DFT results

At the DFT-r2SCAN level, Sc2In2Al3N7 (scandium indium aluminum nitride) (space group Cm, #8) (remark: doubtful) shows a directional harmonic mean hole mass ⟨1/mh*⟩⁻¹ of 1.102 m_e. At the r2SCAN+D3(BJ)-ATM level, a B_{N} center (next to 3 Mo and 3 V) in V3Mo5N8 (vanadium molybdenum nitride) (space group P-3m1, #164) (on 1 of 16 sublattice sites) shows a D(E) averaged from about 0.4 eV below to about 0.4 eV above EF of 0.449 states/eV per atom.